First-principles data

HSE06 + SOC gives electron carriers in O4 Pd1 Se1 (No. 15) a Seebeck coefficient at 300 K (doping 1e+18 per cm³) of -747 μV/K, a Seebeck coefficient at 300 K (doping 1e+19 per cm³) of -549 μV/K, a Seebeck coefficient at 300 K (doping 1e+20 per cm³) of -353 μV/K and a Seebeck coefficient at 300 K (doping 1e+21 per cm³) of -168 μV/K. DFT (r2SCAN) gives Ge1 In7 O8 Pt1 (No. 216) an energy of formation of -1.5 eV per atom. hybrid DFT (HSE06) gives the N(1s) photoemission peak of As7 Ga8 N1 (No. 216) (remark: The crystal has few states at the Fermi level, so the lifted electron may raise that level in the supercell, and the energy with it. In r2SCAN such crystals' lines lay up to 0.8 eV above those with the electron taken out) a binding energy from the Fermi level of 396.68 eV. HSE06 + SOC gives B2 Ni1 Ta1 (No. 62) a undoped carriers of each sign (300 K) of 2.8e+21 per cm³, a undoped carriers of each sign (600 K) of 2.9e+21 per cm³ and a undoped carriers of each sign (900 K) of 3e+21 per cm³.